Calculated properties

At the WC level, Ga substituting for Co in CoNiSi4 (space group R-3m) (1 in 4) shows a density of states within about 0.4 eV of the Fermi level of 0.272 states/eV per atom.